DFT results

We ran rVV10 on carbon diselenide [P42/mnm, #136] (remark: without LO-TO splitting) and found that its highest optical phonon frequency at Γ is 1237 cm-1.
We ran GGA-PBEsol on TaIrCoZn [F-43m, #216] (remark: without LO-TO splitting) and found that its highest optical phonon frequency at Γ is 207 cm-1.
When Mg2SnCdTe4 [C2/m] is calculated with r²SCAN (remark: without LO-TO splitting), the highest optical phonon frequency at Γ is 208 cm-1.
We ran HSE on SrMoTeO6 [P312, #149] (remark: without LO-TO splitting) and found that its highest optical phonon frequency at Γ is 727 cm-1.